Calculated properties

Within DFT (PBEsol), tetragonal Ti$_3$Mo$_2$Zn(101) surface (P4/mmm) (t$_{film}$ = 9.0 Å) (remark: doubtful: the average over energy may be far from the value at the Fermi level itself, and can even change the other way) is found to have a density of states within about 0.2 eV of the Fermi level of 1.132 states/eV per atom.
The (101) surface of ZrTa2Al4 (I4/mmm) (12.6 Å film) was studied in DFT (r2SCAN), where its work function equals 4.56 eV.
Within DFT (r2SCAN), Zr substituting for Y in Y2IrNi (Fm-3m) (1 in 16) is found to have a density of states within about 0.4 eV of the Fermi level of 0.544 states/eV per atom.
monoclinic Ca$_2$Pd$_3$Sb$_2$(100) surface (C2/m) (t$_{film}$ = 5.0 Å) was studied in HISS (remark: doubtful), where its density of states within about 0.2 eV of the Fermi level equals 0.359 states/eV per atom.
A sheet of SnGeSe4 (P2/m) (1 layer) was studied in rev-vdW-DF2, where its calculated smallest direct gap equals 0.337 eV.
cubic Ba$_2$FeBiO$_6$(110) surface (Fm$\bar{3}$m) (t$_{film}$ = 11.7 Å) was studied in PBEsol+DMFT (remark: not the ground state), where its largest lasting moment of a d shell in the paramagnet equals 3.342 μB and its largest instantaneous moment of a d shell equals 3.553 μB.
As on the Se site (As$_{Se}$) in tetragonal Pb$_5$S$_4$Se (I4/m) (1/4 substitution) was studied in DFT (r2SCAN), where its calculated widest gap near the Fermi level equals 0.521 eV and its calculated gap between filled and empty levels equals 0.000 eV.
Zn on the Cu site (Zn$_{Cu}$) in rhombohedral AgCuF$_6$ (R$\bar{3}$) (1/4 substitution) was studied in DFT (r2SCAN) (remark: doubtful: two programs disagree under PBEsol), where its net spin moment of the cell equals 1 μB.
Within LAK, monoclinic BiSbAs$_2$ (Pm) is found to have a density of states within about 0.4 eV of the Fermi level of 0.103 states/eV per atom.
Te on the As site (Te$_{As}$) (site 2 of 4) in monoclinic Al$_5$As$_4$Sb (Cm) (1/20 substitution) was studied in DFT (r2SCAN), where its lattice constant a equals 13.58 Å, its lattice constant b equals 4.095 Å, its lattice constant c equals 10.04 Å, its mean distance from the doped site to its 4 nearest neighbours equals 2.721 Å and its change in volume per atom equals 0.824 %.
Within DFT (PBEsol), orthorhombic Ca$_2$AgIn (Pmma) (remark: doubtful) is found to have a density of states within about 0.2 eV of the Fermi level of 0.612 states/eV per atom.
Within r2SCAN+D3(BJ), monoclinic HfZrTiPtS$_8$ (P2/m) (remark: doubtful) is found to have an electron effective mass of 0.72 electron masses.
MgTe (Fm-3m) was studied in MS-B86bl (remark: doubtful), where its hole mass (harmonic mean over directions) equals 0.450 m_e.
W substituting for Al in FeAl (Pm-3m) (1 in 16) was studied in DFT (PBEsol) (remark: doubtful), where its net spin moment of the cell equals 8.383 μB.
Within DFT (PBEsol), a neutral Ga interstitial in In2GaAl3Sb6 (P3m1) (36-atom cell, from the pure elements) (remark: doubtful) is found to have a formation energy of 1.39 eV.
Within DFT (r2SCAN), a neutral Ga-on-Ag antisite in AgZn2GaO4 (I-42m) (32-atom cell) is found to have a mean outward shift of the defect site's first shell of neighbours of -0.321 Å and a largest shift of a host atom of 0.328 Å.